Calculated properties

ZnAlSbTe (space group R3m)
functional: DFT (PBEsol)
bulk modulus: 52 GPa